Computed values

formula	space group	system	method	calculated band gap [eV]
Ga7AsSb6	R3m, rhombohedral	on the lattice of In7AsSb6	HSE06 hybrid DFT	0.00